Simulation summary

* WTe2 on Mo0.75W0.25S2: r2SCAN+rVV10 areal binding energy 17.7 meV Å⁻², interface spacing 3.64 Å, interlayer dipole step -0.119 eV
* ZrNI/HfSeS vdW heterojunction: r2SCAN+rVV10 areal binding energy 14.4 meV Å⁻², interface spacing 3.56 Å, interlayer dipole step -0.0751 eV
* PtS2/PdS2 vdW heterojunction: r2SCAN+rVV10 areal binding energy 15.8 meV Å⁻², interface spacing 3.19 Å, interlayer dipole step 0.135 eV
* MoTeS/MoS2 vdW heterojunction: r2SCAN+rVV10 areal binding energy 17.7 meV Å⁻², interface spacing 3.36 Å, interlayer dipole step 0.0305 eV
* WSeTe on PbI2: r2SCAN+rVV10 areal binding energy 11.9 meV Å⁻², interface spacing 3.85 Å, interlayer dipole step 0.0172 eV
* ZrSeS/WSeS vdW heterojunction: r2SCAN+rVV10 areal binding energy 15.4 meV Å⁻², interface spacing 3.36 Å, interlayer dipole step 0.0370 eV
* PtSTe/ZrSeS vdW heterojunction: r2SCAN+rVV10 (remark: unreliable, as it has next to no gap) areal binding energy 14.7 meV Å⁻², interface spacing 3.55 Å, interlayer dipole step -0.263 eV
* HfSe3/WSeTe vdW heterojunction: r2SCAN+rVV10 (remark: unreliable, as it has next to no gap) areal binding energy 17.3 meV Å⁻², interface spacing 3.74 Å, interlayer dipole step 0.0862 eV
* BiOCl/In2Se3-down vdW heterojunction: r2SCAN+rVV10 areal binding energy 11.2 meV Å⁻², interface spacing 3.40 Å, interlayer dipole step -0.0334 eV
* BiOI/SnSe2 vdW heterojunction: r2SCAN+rVV10 areal binding energy 11.7 meV Å⁻², interface spacing 3.64 Å, interlayer dipole step -0.0658 eV
* HfNBr/SnSe2 vdW heterojunction: r2SCAN+rVV10 areal binding energy 13.0 meV Å⁻², interface spacing 3.57 Å, interlayer dipole step -0.0560 eV
* CdCl2/ZrSe3 vdW heterojunction: r2SCAN+rVV10 areal binding energy 11.5 meV Å⁻², interface spacing 3.47 Å, interlayer dipole step -0.0312 eV